PtPdNi2Si4 [Pm]
functional: PET-OMat-S (machine-learned potential)
volume: 13.6 Å³/atom